DFT-r2SCAN gives Cl substituting for Si at the coincidence interface of C54 TiSi2(001) with N-terminated TiN(111) (most stable site, one solute atom per 1.38 nm², matched at 7:19 surface cells, rotated by 4.2°, TiN strained by -3.1% and -3.6%, with a the shortest axis and c the longest) (remark: an idealized interface, with no sites tried inside the TiN) a shortest Cl-Ti distance from the solute of 2.48 Å, a shortest Cl-Si distance from the solute of 3.04 Å, a Bader charge of the Cl solute of -0.75 e and a Voronoi volume of the Cl solute of 20.3 Å³.